Computed values

formula	space group	system	method	remark	result	experimental value
BeCd₆S₃Te₄	R3m	P = 8 GPa	HSE	-	calculated minimum direct band gap 1.004 eV	-
AlCl₆Sb	C2/m	ε_biax = -1% in the (010) plane	r2SCAN50	-	calculated minimum direct band gap 7.133 eV	-
B2PAs	R3m	+1.2% biaxial strain in the (10-10) plane	GLLB-SC	-	calculated minimum direct band gap 3.172 eV	-
ordered Sn₁.₅GeSi₀.₅N₄	R3m	-0.5% uniaxial strain parallel to [11̄00]	r²SCAN	-	calculated minimum direct band gap 1.159 eV	-
N₈Pb₃Si₃	P6̄	-	HSE	-	calculated minimum direct band gap 1.317 eV	-
As₂F₂O₆Zr	P3̄m1	-1.2% uniaxial strain parallel to [0001]	evGW0@r2SCAN	-	calculated minimum direct band gap 7.286 eV	-
SiSe2	P-3m1	-2% uniaxial strain along [11-20]	HSE06+D3	-	calculated minimum direct band gap 1.903 eV; strain energy Es 4.589 meV/atom; uniaxial stress (tension positive) -3.520 GPa	-
Al₂As₃In	Imm2	-	HSE06@PBE	-	calculated minimum direct band gap 1.813 eV	-
CO₂	P4₂/mnm	P = 3 GPa	DFT-LDA	-	calculated minimum direct band gap 6.578 eV	-
HfSnS2Se2	P-3m1	-	r2SCAN+rVV10	-	calculated minimum direct band gap 1.411 eV	-
PtS₆TiZr	P3m1	P = 3 GPa	r2SCAN+rVV10	doubtful: the gap is so narrow that the bands may be crossed or inverted	calculated minimum direct band gap 0.231 eV	-
Hf₂Se₆Sn	P3̄1m	-	HSE12	-	calculated minimum direct band gap 1.276 eV	-
K2NaYCl6	R-3	-3% biaxial strain in the (0001) plane	HSE	-	calculated minimum direct band gap 6.838 eV; median optical excitation energy 11.25 eV; strain energy Es 6.337 meV/atom; average in-plane stress (σxx + σyy)/2 (tensile > 0) -1.074 GPa	-
Br₆PdSr	R3̄	+1% uniaxial strain parallel to [11̄00]	HSE	-	calculated minimum direct band gap 1.918 eV	-
AgAuS₄	P2/c	ε_biax = +2% in the (001) plane	MGGAC	-	calculated minimum direct band gap 1.250 eV	-
AsBr₂Ca₄Sb	I4̄m2	-	HSE	-	calculated minimum direct band gap 2.126 eV	-
KScO2	P63/mmc	at 10 GPa	HSE	-	calculated minimum direct band gap 6.086 eV; G_Hill 82.20 GPa; VRH-averaged elastic modulus E 208.4 GPa; c11 288.7 GPa; c12 99.02 GPa; c13 75.91 GPa	-
BaCdSeTe	R3m	lattice fixed to that of BaSrSeTe	HSE	-	calculated minimum direct band gap 1.745 eV	-
C6F15P	R-3	at 4.5 GPa	r2SCANh	-	calculated minimum direct band gap 5.920 eV	-
AgBa₂CuSb₂	P6̄m2	+1% uniaxial strain parallel to [112̄0]	HSE	-	calculated minimum direct band gap 0.961 eV; strain energy Es 0.863 meV/atom; uniaxial stress (tension positive) 0.866 GPa	-
AgAuCs₂P₂Rb₂	C2	applied [010]–[100] shear of +1.2%	DD-PBE0	-	calculated minimum direct band gap 1.779 eV	-
ordered Mg₀.₅Hg₀.₅S₀.₂₅Se₀.₇₅	R3m	-1.5% uniaxial strain parallel to [11̄00]	HSE	-	calculated minimum direct band gap 0.899 eV; strain energy Es 0.700 meV/atom; uniaxial stress (tension positive) -0.712 GPa	-
ordered InAl₀.₅Ga₀.₅Se₃	R3m	-	r2SCAN+D4	-	calculated minimum direct band gap 1.020 eV	-
Br₆GaK	P1	uniaxially strained by -3% along [001], zero transverse strain	HSE	-	calculated minimum direct band gap 3.417 eV	-
MgZn3STe3	Amm2	-1% uniaxial strain along [100]	GW (G0W0@PBE)	-	calculated minimum direct band gap 1.326 eV	-
NaAs3O4Br2	Amm2	on the lattice of NaSb3O4Br2	r²SCAN	-	calculated minimum direct band gap 1.328 eV	-
CaCdNb₄O₁₂	C2/m	-	r2SCAN0	-	calculated minimum direct band gap 6.006 eV	-
ferroelectric LiO₃Ta	R3c	-	HSE	-	calculated minimum direct band gap 5.333 eV	smallest direct gap = 4.9 eV (298 K)
pyrochlore-type In₂O₇Si₂	-	P = 15 GPa	vdW-DF	-	calculated minimum direct band gap 3.118 eV	-
ilmenite-type GeO₃Zn	R3̄	-	evGW0@r2SCAN	-	calculated minimum direct band gap 5.242 eV	-
Ba₄O₅Pb	I4	-	r²SCAN	-	calculated minimum direct band gap 3.021 eV	-
BiBrHI	P3m1	-	r2SCANh	-	calculated minimum direct band gap 1.732 eV	-